First-principles data

compound & symmetry & system & method & remark & result \\
\hline
orthorhombic Ca₃Tl₅ & Cmcm & structure optimized with r2SCAN, axes chosen so that c > a > b & r2SCAN + SOC & - & specific Sharvin conductance, (111) plane 0.225 ×10¹⁵ S/m² \\
PhSH adsorbed on Si(100)-(2×1), with one H on each dimer atom & - & 0.85 intact molecules per nm² & ωB97M-V//r2SCAN+rVV10 & not checked against measurements & adsorption energy (negative if bound) -0.50 eV \\